NaCl-type gallium monophosphide / DFT-PBEsol / D(E) averaged from about 0.2 eV below to about 0.2 eV above E_F: 0.531 states/eV per atom / mean Fermi velocity ⟨v_F⟩: 8.338 10⁵ m/s / E − E_ZB: 347.3 meV per atom
ZrMoN2 in R-3m / DFT-PBE / D(E) averaged from about 0.2 eV below to about 0.2 eV above E_F: 0.545 states/eV per atom / mean Fermi velocity ⟨v_F⟩: 4.754 10⁵ m/s
MoSi6VW in Fmm2, +6.75% shear strain between [100] and [010] / AM05 / D(E) averaged from about 0.2 eV below to about 0.2 eV above E_F: 0.345 states/eV per atom
AgAuSn in R3m / DFT-PBEsol / D(E) averaged from about 0.2 eV below to about 0.2 eV above E_F: 0.333 states/eV per atom